First-principles data

Ca3Sc2Si3O12 (Ia-3d) by r2SCAN meta-GGA → ΔE_f -3.46 eV per atom
tetragonal Cu2La2O2SSe (#99), p-type transport by HSE06+SOC → S (600 K, doping 1e+18 cm⁻³) 646 μV/K, S (600 K, doping 1e+19 cm⁻³) 449 μV/K, S (600 K, doping 1e+20 cm⁻³) 261 μV/K, S (600 K, doping 1e+21 cm⁻³) 104 μV/K
Mn3TeO6 (R-3) by HSE06 hybrid DFT → electronic dielectric constant 3.76, refractive index n 1.94, Δn 0.011, reflectance in the transparent region below the gap 0.102, α_el 14.0 Å³ per formula unit
orthorhombic Lu2O5Ti (#62) by r2SCAN meta-GGA → Frohlich coupling strength for holes 4.32, binding energy of the hole polaron 331 meV, mean LO phonon frequency ω_LO 72 meV
orthorhombic Be2N3P (#36) by HSE06 hybrid DFT → electronic dielectric constant 4.29, refractive index n 2.07, Δn 0.046, reflectance in the transparent region below the gap 0.122, α_el 5.85 Å³ per formula unit
hexagonal GaN5Sr6 (#193), p-type transport by HSE06+SOC → S (600 K, doping 1e+18 cm⁻³) 726 μV/K, S (600 K, doping 1e+19 cm⁻³) 528 μV/K, S (600 K, doping 1e+20 cm⁻³) 332 μV/K, S (600 K, doping 1e+21 cm⁻³) 154 μV/K
rhombohedral InMg2O6Ta (#146) by r2SCAN meta-GGA → centre of the most intense infrared absorption band 466 cm-1, IR intensity of the most intense mode 1784 km/mol, ΣI_IR 8948 km/mol, wavenumber of the highest-lying longitudinal polar phonon 781 cm-1
monoclinic Ga10O20PdSr3 (#12) by r2SCAN meta-GGA → ε(0) 14.3